Calculated properties

MACE-MPA-0 (machine-learned potential) gives V$_\text{S}$[0] in TlBiS$_2$ (space group R$\bar{3}$m) (28-site supercell, all Δμ = 0 relative to the elemental phases) a defect formation enthalpy ΔH$_f$ of 1.52 eV.